{"formula": "S2Se2Te2Zr3", "sg": "P3m1, #156", "xc": "BEEF-vdW", "V/N [Å³/atom]": 28.5}
{"formula": "Ag2BaGe3", "sg": "P6/mmm, #191", "xc": "DFT (r2SCAN)", "calculated density [g/cm^3]": 7.071, "mean NN distance [Å]": 2.887, "cell length a [Å]": 5.960, "c [Å]": 4.358, "avg. NN distance at the Ge site (8 neighbors) [Å]": 2.878}